Simulation summary

crystal & space group & case & method & result \\
\hline
rhombohedral Bi$_3$SbTe$_6$ & No. 160 & biaxial ε$_∥$ = -0.5%, (0001) plane & r2SCAN+D3(BJ) & strain energy 0.391 meV atom⁻¹; mean in-plane normal stress in the tension-positive convention -0.351 GPa \\
trigonal ordered In$_{0.5}$Ga$_{0.5}$P & No. 156 & +1.6% [0001] uniaxial strain & LDA & strain energy 2.589 meV atom⁻¹; uniaxial stress (tension positive) 2.401 GPa \\